Q: What does harmonic transition-state theory on RPBE//rev-vdW-DF2 give for dissociation of adsorbed Rh(hfac)(CO)$_{2}$ into adsorbed Rh(hfac)(CO) and adsorbed CO on Rh(111) carrying 15.9 preadsorbed Zn atoms per nm² (1.57 nm² cell, hfac: hexafluoroacetylacetonate) (remark: the barrier may be too high, as the path starts above the reactants' lowest state; may be too fast, as any rise to the separated fragments isn't counted)?
A: The common logarithm of the reaction probability per molecule striking the surface from the gas at 300 °C is -18.0.